Simulation summary

Ga2AlN2P in Imm2 / DFT-PBEsol / bulk modulus: 139 GPa
La$_2$Fe$_2$CoPtB$_4$ in C222, orthorhombic, -0.75% strain applied along the [001] axis / DFT-HSE06 / volume: 14 Å³ per atom
C$_5$H$_9$NO$_3$S in P1, triclinic / MVS / mean electron effective mass: 3.15 electron masses
Sr$_4$Zr$_3$O$_{10}$ in I4/mmm, tetragonal, +1% strain applied along the [100] axis / rigid-ion Morse (force field) / volume: 15 Å³ per atom
VP4 in C2/c / PBEsol+DMFT / calculated band gap: 0.0 eV
Rb$_2$MoOCl$_5$ in I4mm, tetragonal / DFT-r2SCAN / volume: 27 Å³ per atom
Hf$_2$Sn$_3$Se$_{10}$ in C2/m, monoclinic, (001) in-plane biaxial strain of +0.75% / vdW-DF2 / density of states within about 0.4 eV of the Fermi level: 0.272 states/eV per atom
Fe$_3$Ni in Immm, orthorhombic, with the lattice vectors of Fe$_3$Pt / revTPSS / density of states within about 0.2 eV of the Fermi level: 0.978 states/eV per atom / mean Fermi velocity: 2.707 10⁵ m/s / spin polarisation near the Fermi level: -67.54 % / largest spin moment on one atom: 2.758 μB
Co6PdPt3Ni4 in P1 / DFT-HSE06 (remark: doubtful: it includes the strain energy of another functional's geometry) / formation energy: -0.3 eV per atom
Sn3SiO8 in C222 / SG4 / calculated band gap: 1.6 eV
YRh2GaSn in P4/nmm / MACE-MPA-0 (machine-learned potential) / formation energy: -0.7 eV per atom
ZrPt$_3$Ge$_2$Si$_2$ in Pm, monoclinic / DFT-r2SCAN / volume: 17 Å³ per atom
silver(I) dicyanamide in Pnma, orthorhombic, (100) in-plane biaxial strain of -1.2% / DFT-r2SCAN (remark: doubtful) / mean electron effective mass: 0.70 electron masses
YTiBr$_6$ in Fm$\bar{3}$m, cubic / DFT (LDA) / formation energy: -1.8 eV per atom
CdH$_{12}$TeO$_9$ in R3, rhombohedral, under an applied pressure of 3 GPa / PBEsol+U (remark: doubtful) / hole mass (harmonic mean over directions): 3.901 m_e
CaMnAs in P4/nmm, at 4.5 GPa / DFT-PBEsol / elastic constant C13: 58.76 GPa / elastic constant C33: 123.7 GPa / elastic constant C44: 55.22 GPa / largest spin moment on one atom: 1.935 μB / Poisson's ratio (Hill average): 0.257 / longitudinal speed of sound in a polycrystal: 5.613 km/s